Compound & Space group & Case & Theory & Remark & Result \\
\hline
charge-compensated Ba-doped tetragonal Hf₀.₅Zr₀.₅O₂ (P42/nmc) with Ba on 6.25% of cation sites and vacancies on 3.12% of O sites & - & in-plane lattice fixed to the polar phase's (001) plane at 0% biaxial strain, most stable orientation of this phase, one Hf₁₅Zr₁₅Ba₂O₆₂ special quasirandom structure & LDA & not checked against measurements; the tetragonal cell is distorted, and is tetragonal only on average & shortest pseudocubic lattice parameter 4.992 Å; second-longest pseudocubic lattice parameter 5.071 Å; largest pseudocubic lattice parameter 5.240 Å \\
wurtzite GaN & P63mc & As on N's site next to Fe on Ga's site, charge -1, spin 2, about C1 symmetry, nucleus: Ga with 4 N at 1.90 to 1.96 Å, 3.23 Å from the atom with the most spin & PBEsol on HSE06 geometries & the isotropic part lacks core polarization & isotropic hyperfine parameter a(⁶⁹Ga) 15.6 MHz; ⁶⁹Ga anisotropic hyperfine parameter b (A∥ = a + 2b) 0.94 MHz \\
adsorbed WCl₆ on Si(111):H with every surface Si site bearing one H & - & intact molecule, surface coverage 0.87 nm^-2 & RPBE-D3//r²SCAN+rVV10 & not checked against measurements; the gap nearly closes, so it's sensitive to the cell and method & adsorption energy (negative if bound) -0.52 eV \\
amorphous form of Ga₂O₃ & - & Ga atom (bonded to 4 O; to 5 O without the defect; 2.89 Å from the defect) at an O vacancy holding two H (charge 0; as two H on metals; the missing O was bonded to 3 Ga; nearest metals Ga at 1.7 Å, Ga at 2.1 Å, Ga at 2.9 Å, Ga at 3.2 Å and Ga at 3.5 Å) & r²SCAN & such values missed their lab check; a learned potential made the glass; the sign means little, as η is near 1 & C_Q(⁷¹Ga) 28.2 MHz; asymmetry parameter η of the electric field gradient tensor 0.91 \\